Simulation summary

Calculations on Ga<sub>2</sub>MgRh<sub>2</sub>Sc (P-3m1) with r²SCAN yield a L* value of 78, a CIELAB a* of 2, a CIELAB b* of 2 and a C*<sub>ab</sub> of 2.